compound	symmetry	case	method	remark	result
Sc₃NiGa₂Al₃ intermetallic	P31m	substitutional cadmium on the gallium site (Cd_Ga), 1 in 6	r2SCAN+SOC	-	average DOS within approximately ±0.4 eV of the Fermi level 0.328 states/eV per atom
Ta₂W₃MoN₆ (tantalum tungsten molybdenum nitride)	P3m1	neutral nitrogen vacancy (V_N) (next to 3 Mo and 1 W), 48-atom cell	DFT (r2SCAN)	-	mean outward displacement of first-shell atoms from the defect site -0.163 Å; greatest distance moved by any host atom 0.194 Å
VTlF2	R-3m	(11-20) surface, 4.9 Å film	DFT (r2SCAN)	-	avg. NN distance rNN 2.317 Å; film thickness (nucleus to nucleus) 3.506 Å; minimum interatomic distance 1.996 Å
LaPtAs (lanthanum platinum arsenide)	I4₁md	(110) facet, 7.4 Å film	DFT (PBEsol)	-	surface energy γ 1.08 J/m²
Au₄In₃Sb (gold indium antimonide)	I4/mmm	substitutional aluminum on the indium site (Al_In) (site 1 of 2), 1 in 12	hybrid DFT (HSE06)	doubtful: it includes the strain energy of another functional's geometry	energy of substitution -0.02 eV
scheelite-type CaMoO4	I41/a	Co substituting for Ca, 25% Co	mTASK	-	net spin magnetisation per cell 2.995 μB; maximum atom-resolved spin moment 2.803 μB
MgH₂OCl₂	Pnma	(001) facet, 5.6 Å film	DFT (PBEsol)	-	surface energy γ 0.39 J/m²
Y₅CS₅	C2/m	(100) facet, 17.2 Å film	HSE12	doubtful: it includes the strain energy of another functional's geometry	surface energy γ 1.36 J/m²
Y₂ScIn₂ intermetallic	P4/mbm	(100) facet, 15.6 Å film	DFT (r2SCAN)	-	work function 3.39 eV
RbScGeBr6	P312	(11-20) surface, 14.0 Å film	DFT-LDA	-	VBM depth below vacuum 6.66 eV
NiGaO₃ (nickel gallium oxide)	R3̄	-	DFT (PBEsol)	-	average DOS within approximately ±0.2 eV of the Fermi level 0.428 states/eV per atom; spin polarization ratio near the Fermi energy 99.87 %; isotropic shear modulus μ (Hill approximation) 54.99 GPa; VRH Young's modulus 152.4 GPa; elastic stiffness coefficient c11 331.9 GPa; elastic stiffness coefficient c12 211.7 GPa
PdAgZn2	P4/mmm	(110) surface, 6.0 Å film	vdW-DF2	-	work function 4.28 eV